Calculated properties

| Crystal | Space group | Functional | Atomic volume [A^3/atom] |
|---|---|---|---|
| Zr₂Ti₂C₃N | R3̄m, #166 | DFT (PBEsol) | 11 |
| Cu21Si2Ge | Immm | r2SCAN+rVV10 | 11 |
| Zn₂Ga₂N₂SO | Pm, #6 | DFT (r2SCAN) | 13 |
| Zr₃Fe₂Ir | P4/mmm, #123 | DFT (PBEsol) | 16 |
| BaLaNiO₄ | Cmcm, #63 | DFT (PBEsol) | 13 |
| Nb₃WMo₈ | Immm, #71 | DFT (PBEsol) | 16 |
| Ti₃Pd₂PtGe₂Si | Amm2, #38 | r2SCAN-L | 15 |
| VPd₂Au₂ | I4/mmm, #139 | DFT (PBEsol) | 15 |